DFT results

| compound | space group | case | theory | remark | result | experiment |
|---|---|---|---|---|---|---|
| Sr3Zr2O7 | Ccce | - | r2SCAN | - | volume 14.8 Å³/atom | - |
| Ti4CN2 | #63 | (023) facet | r2SCAN | - | surface energy per unit area 2.08 J/m2 | - |
| Mo2WTi3B4 | #38 | - | r2SCAN | - | magnetic moment 0.00 μB per atom | - |
| Sn2HfO6 | #136 | - | r2SCAN | - | volume 12.3 Å³/atom | - |
| Li2HgSnTe4 | I-42m | - | HSE06 | - | calculated direct gap E_g^dir 1.24 eV; calculated band gap including spin-orbit coupling 0.96 eV | - |
| Mn2Na2S3 | #15 | - | r2SCAN | - | maximum on-site magnetic moment 4.07 Bohr magnetons; net magnetization 0.00 T; FM stabilisation energy against the most favourable competing order -211 meV per magnetic atom | - |
| AlFe3Zr2 | #194 | - | r2SCAN | - | heat of formation -0.31 eV atom⁻¹ | - |
| Heusler AlHfCu2 | #225 | - | r2SCAN | - | G 59 GPa; tensile modulus 157 GPa | - |
| B1 NdSb | - | - | r2SCAN+rVV10 | - | G 37.6 GPa; tensile modulus 93.7 GPa | - |
| SbTe | #164 | - | r2SCAN+rVV10 | - | density ρ 6.39 g/cc; signed distance to the hull of all other phases (positive above) 2 meV atom⁻¹; cohesive energy E_c 2.76 eV atom⁻¹; Fermi-level density of states 0.02 per eV per atom | - |
| RuScGe | #189 | - | the RPA on the bulk modulus (on r2SCAN's orbitals) | - | random phase approximation (RPA) bulk modulus B 159 GPa | - |
| ZrSrF6 | #67 | - | diffusion Monte Carlo on cohesion (with LDA's fixed nodes, against r2SCAN) | - | cohesive energy correction ΔE_coh from diffusion quantum Monte Carlo 0.03 eV atom⁻¹ | - |
| Ga2Ba4O7 | #14 | - | r2SCAN+rVV10 | - | heat of formation -2.72 eV atom⁻¹ | - |
| ScYSi2O7 | #5 | - | r2SCAN | - | volume 12.2 Å³/atom | - |
| AlSr2NaP3 | #12 | - | r2SCAN | - | density ρ 3.14 g/cc; signed distance to the hull of all other phases (positive above) -9 meV atom⁻¹; cohesive energy E_c 3.70 eV atom⁻¹ | - |
| TiGeO4 | #13 | - | r2SCAN | - | magnetic moment 0.00 μB per atom | - |
| Pt2La | #65 | - | r2SCAN | - | G 14 GPa; tensile modulus 42 GPa | - |
| CsCoO2 | Cmce | - | r2SCAN | - | magnetic moment 0.00 μB per atom | - |
| SrPr2Si2S8 | Cc | - | derived from G0W0@HSE06 | 4f levels left out | G₀W₀ quasiparticle gap opening relative to HSE06 0.98 eV | - |
| RuSr3NaO6 | #167 | - | r2SCAN | - | magnetic moment 0.00 μB per atom | - |
| HgCd7Te8 | F-43m | - | r2SCAN+rVV10 | - | heat of formation -0.47 eV atom⁻¹ | - |
| InBiO4 | #13 | - | HSE06 | - | calculated VBM–CBM gap 1.15 eV | - |
| Tl2GeAs2S6 | P-3 | - | HSE06 | - | calculated direct gap E_g^dir 1.46 eV | - |
| Na2Ta4O11 | R-3c | - | r2SCAN | - | density ρ 7.69 g/cc; cohesive energy E_c 6.83 eV atom⁻¹ | density 7.706 g/cm³ (natrotantite, calculated from X-ray cell) |
| Cr5AgS8 | #8 | - | r2SCAN | the magnetic order is undecided | magnetic moment 1.07 μB per atom | - |
| InMg2AgTe4 | #121 | - | AFQMC on cohesion (with the RPA's size correction) | - | AFQMC atomization energy per atom 2.97 eV atom⁻¹; correlation fraction of the cohesive energy (E_coh^corr/E_coh) 40.1 % | - |
| AlW | #129 | - | r2SCAN | - | compression modulus 199 GPa | - |
| GaIr2SrSi | #129 | (112) facet | r2SCAN | - | E_vac − E_F 3.72 eV | - |
| Cr3GeC | #63 | - | r2SCAN | - | calculated VBM–CBM gap 0.00 eV | - |
| Rb2B12H12 | #202 | - | r2SCAN | - | heat of formation -0.42 eV atom⁻¹ | - |
| Ti3N2 | #167 | - | r2SCAN | - | G 143 GPa; tensile modulus 359 GPa | - |
| Co2Sm3Ge3 | #63 | (001) facet, spin polarisation off | PBEsol | - | surface energy per unit area 1.12 J/m2 | - |